DFT results

[PBE0-D3(BJ)] the gas-phase reaction Ge(OH)2 → Ge(OH) + OH: r(Ge-O), leaving ligand, reactant geometry = 1.797 Å, overall Wiberg-Mayer bond order between the leaving ligand and the rest of the complex = 0.92, compliance-based force constant of the bond that breaks = 340 N/m, net Bader charge on the leaving group in the reactant = -0.65 e, electronic dissociation energy to frozen fragments = 445 kJ mol⁻¹
[PBE0-D3(BJ)] gas-phase reaction Ge(dmap)2 → Ge(dmap) + dmap, dmap: 1-dimethylamino-2-propoxo: r(Ge-O), leaving ligand, reactant geometry = 1.870 Å, r(Ge-N), leaving ligand, reactant geometry = 2.388 Å, overall Wiberg-Mayer bond order between the leaving ligand and the rest of the complex = 1.00, net Bader charge on the leaving group in the reactant = -0.62 e, electronic dissociation energy to frozen fragments = 427 kJ mol⁻¹